compound	system	functional	remark	result
4H-SiC (space group P6₃mc) with 1.56% of the C atoms replaced by Al (7.6×10²⁰ cm⁻³)	neutral impurity under periodic boundary conditions, hexagonal-layer site surrounded by 4 Si, site-symmetry group 3m, cell held at the undoped r2SCAN lattice, without spin-orbit coupling	TASK on r²SCAN geometries	not checked against measurements; another form is close in energy, and other methods may prefer it	calculated mean energy of the lowest minority-spin impurity band in the gap (above the valence band edge) 1.10 eV; calculated bottom of the lowest minority-spin impurity band in the gap (above the valence band edge) 1.06 eV; calculated top of the lowest minority-spin impurity band in the gap (above the valence band edge) 1.11 eV; filling of the lowest minority-spin impurity band in the gap 100 %; share on Al of the lowest minority-spin impurity band in the gap 20 %; share on Al's neighbors of the lowest minority-spin impurity band in the gap 31 %
aqueous cleavage of the Si-H bond of Si(OSiH3)3-H (a cluster model of silicon's native oxide) by OH⁻ with N(CH3)4⁺	microsolvated by 3 additional H2O, c(preassociated etchant) = 1 mol/L, associative path	ωB97M-V/SMD//B3LYP-D4	this method missed its lab check; the change with temperature is unreliable	Gibbs energy barrier at 80 °C (largest rise from the reactants or any minimum reached first) 55.8 kJ/mol; log10 of the Eyring rate per bond in s⁻¹ (80 °C, 1 mol/L of preassociated etchant) 4.6
the gas-phase dissociative electron attachment e⁻ + Al(O2CH)2 → Al(O2CH) + O2CH⁻	-	ωB97M-V//ωB97X-D3(BJ)	not checked against measurements	thermochemical threshold energy at 0 K 0.21 eV
monoclinic HfO2	titanium substituting for hafnium, charge -2, spin 1, about C1 symmetry, nucleus: O with 3 Hf at 2.10 to 2.18 Å and 1 Ti at 2.25 Å, 2.25 Å from the atom with the most spin	r²SCAN on HSE06 geometries	-	net spin on the atom (in its Voronoi cell) 0.039 electrons
amorphous Si3N4 slab bearing 4.3 NH2 and 4.3 NH per square nanometer of surface	etch step (*N)3Si(NH2) + HF(g) + H2O(g) → (*N)3SiF + H2O(g) + NH3(g) (HF replacing NH2, with H2O as the proton's relay), initial d(Si-N) = 1.72, 1.75, 1.77, 1.77 Å at the reacting Si, 1.72 Å bond broken, cell area 1.16 nm²	HSE06-D3(BJ)//r²SCAN+rVV10	not checked against measurements; one patch of a glass that a learned potential made; one site of one small amorphous model; the surface is metastable, as it has a lower form	co-adsorption energy of both molecules before reaction (negative if bound) -1.60 eV
gas-phase reaction Ge(SiH3)Cl3 → GeCl3 + SiH3	-	CCSD(T)//PBE0-D3(BJ)	-	bond dissociation enthalpy at 298 K 301.1 kJ/mol
a-InGaZnO4 (low density, 5.24 g/cc)	Ga atom (bonded to 4 O; 3.12 Å from the defect) at an O vacancy (charge +2; the missing O was bonded to 2 In and 1 Zn; nearest metals In at 2.0 Å, In at 2.1 Å, Zn at 2.3 Å, Ga at 3.1 Å and Zn at 3.2 Å)	r2SCAN	not checked against measurements; a learned potential made the glass; includes a lasting rearrangement of the glass; without the cell's charged background, about 0.2 eV higher per unit of positive charge; with the core hole its sign may differ	initial-state Ga 1s binding-energy shift (relative to its element's mean in the defect-free film) 0.33 eV; initial-state Ga 1s binding-energy shift (relative to the same atom without the defect) 0.42 eV
amorphous SiO2 with 4.1 OH per nm²	reaction Ru(PhEt)(Et-chd) → Ru(PhEt)* + Et-chd (Ru(PhEt)(Et-chd) = (1-ethyl-1,4-cyclohexadiene)(ethylbenzene)ruthenium) at a full inhibitor layer of acetic acid (bound by AcOH + OH* → C2H3O2* + H2O; 3.4 per nm²), 1.45 nm² cell	r²SCAN+rVV10	not checked against measurements; one patch of a glass that a learned potential made; the slab has a lower form	reaction energy (from the separated reactants to the separated products) 2.22 eV